Computed values

| Formula | Case | Theory | Remark | Calculated harmonic O-H stretch frequency [cm^-1] | O–H bond distance [Å] | Bader charge of H [e] |
|---|---|---|---|---|---|---|
| amorphous InGaZnO4 containing an H_i defect | q = -1, H attached to an O that binds Ga at 1.85 Å and 2.01 Å, with the second-nearest O 1.5 Å from H | r2SCAN | a learned potential made the glass; this method's wavenumbers just missed their lab check | 2884 | 1.006 | 0.63 |